r2SCAN gives a (001) slab of vanadium selenide V2Se (C2/m, No. 12) (VSe-terminated, with Se beneath) a specific surface energy of 0.51 J/m2. r²SCAN+U gives the (100) surface of CrGeSbO6 (P42nm) (ending in 3 O over CrGeSb) a specific surface energy of 1.49 J/m2. r²SCAN+rVV10 predicts that a (010) slab of barium tin phosphide Ba3SnP3 (P2_1/c, No. 14) (Ba-terminated, with P beneath) has a specific surface energy of 0.73 J/m2. r2SCAN gives the cubic hafnium(IV) nitride(100) surface (terminated by a half-occupied layer of Hf, with 2 N beneath) a specific surface energy of 2.26 J/m2. r2SCAN predicts that a (101) slab of strontium tin sulfide SrSnS3 (Pnma, No. 62) (S-terminated, with Sr beneath) has a specific surface energy of 0.47 J/m2. r²SCAN+rVV10 predicts that the vacancy-ordered double perovskite rubidium hexachloropalladate(331) surface (Fm-3m, No. 225) (terminated by 2 Cl, with RbCl beneath) has a specific surface energy of 0.23 J/m2. r2SCAN gives the intermetallic BaPtGa2(100) surface (Cmcm, No. 63) (BaPtGa2-terminated, with BaPtGa2 beneath) a specific surface energy of 0.98 J/m2. r2SCAN predicts that the α-Al4SiC4(10-10) surface (Al3C2-terminated, with Al2Si2C4 beneath) has a specific surface energy of 1.85 J/m2. r²SCAN+U predicts that the (111) surface of CaMnF6 (Fm-3m) (ending in half a plane of Ca over 3 F) has a specific surface energy of 0.40 J/m2. r2SCAN gives the χ-WCo3(0001) surface (WCo3-terminated, with WCo3 beneath) a specific surface energy of 2.81 J/m2. r2SCAN gives the intermetallic NiPt(001) surface (C2/m, No. 12) (Ni-terminated, with Pt beneath) a specific surface energy of 2.07 J/m2. r2SCAN gives the Cd2Ge2AsP3(001) surface (C2, No. 5) (terminated by a half-occupied layer of As, with Cd beneath) a specific surface energy of 0.75 J/m2. r2SCAN gives the Mo5B2P(101) surface (I4/mcm, No. 140) (terminated by a half-occupied layer of P, with Mo beneath) a specific surface energy of 2.90 J/m2. r2SCAN predicts that a (10-10) slab of hafnium titanium nickel antimonide Hf3Ti3NiSb2 (P-62m, No. 189) (Hf-terminated, with Sb beneath) has a specific surface energy of 1.61 J/m2. r2SCAN gives the rock salt titanium monocarbide(110) surface (TiC-terminated, with TiC beneath) a specific surface energy of 3.90 J/m2. In experiments on TiC (Fm-3m), the mean surface energy is 1.19 J/m² (polycrystal). r2SCAN gives the intermetallic DyCuPb(10-10) surface (P6_3mc, No. 186) (terminated by a half-occupied layer of Dy, with CuPb beneath) a specific surface energy of 1.43 J/m2. r²SCAN+rVV10 predicts that the rock salt tin(II) telluride(100) surface (SnTe-terminated, with SnTe beneath) has a specific surface energy of 0.34 J/m2. r²SCAN+rVV10 gives a (010) slab of sodium ytterbium cadmium antimonide Na2YbCdSb2 (Pmc2_1, No. 26) (Na-terminated, with Sb beneath) a specific surface energy of 0.44 J/m2. r2SCAN predicts that a (010) slab of copper beryllium gallium selenide CuBeGaSe3 (Cm, No. 8) (CuBeGaSe3-terminated, with CuBeGaSe3 beneath) has a specific surface energy of 0.41 J/m2. r²SCAN+rVV10 gives the CuInSiTe4(100) surface (I-4, No. 82) (terminated by a half-occupied layer of Te, with a half-occupied layer of Te and CuInSi beneath) a specific surface energy of 0.50 J/m2. r²SCAN+rVV10 gives the (001) surface of Y3SiTe2 (Immm) (ending in Te over Y) a specific surface energy of 0.76 J/m2. r²SCAN+U gives the orthorhombic perovskite scandium chromite(121) surface (O-terminated, with 2 O, O, O, Sc and Sc beneath) a specific surface energy of 1.68 J/m2. r2SCAN predicts that the (101) surface of Hf2Pd (I4/mmm) (ending in half a plane of Pd over Hf) has a specific surface energy of 2.11 J/m2. r2SCAN gives a (011) slab of potassium palladium sulfide K2PdS2 (Immm, No. 71) (K-terminated, with S beneath) a specific surface energy of 0.33 J/m2. r2SCAN gives the trinickel boride(001) surface (Pnma, No. 62) (B-terminated, with Ni beneath) a specific surface energy of 2.54 J/m2. r²SCAN+rVV10 predicts that the (11-23) surface of In3TeSe3 (R-3) (ending in 2 Se over Se) has a specific surface energy of 0.34 J/m2. r2SCAN predicts that the intermetallic RhIn2(100) surface (P4/mmm, No. 123) (terminated by a half-occupied layer of In, with RhIn beneath) has a specific surface energy of 0.87 J/m2. r2SCAN gives the CuAuSeS3(001) surface (P2_1/m, No. 11) (S-terminated, with Cu beneath) a specific surface energy of 0.25 J/m2. r2SCAN predicts that the lanthanum orthophosphate(011) surface (P2_1/c, No. 14) (O-terminated, with O and La beneath) has a specific surface energy of 0.62 J/m2. r²SCAN+rVV10 gives the LaSbS(100) surface (P4/nmm, No. 129) (LaSbS-terminated, with LaSbS beneath) a specific surface energy of 0.95 J/m2. r2SCAN predicts that the (001) surface of Sc6AsS4 (Cmcm) (ending in half a plane of ScAs over Sc) has a specific surface energy of 1.11 J/m2. r2SCAN gives the (111) surface of L12 TiPt3 (Pm-3m) (ending in TiPt3 over TiPt3) a specific surface energy of 1.84 J/m2.